When ScZnTlC2 (P-4m2) is calculated with WC (remark: doubtful), the average DOS within approximately ±0.2 eV of the Fermi level is 0.242 states/eV per atom.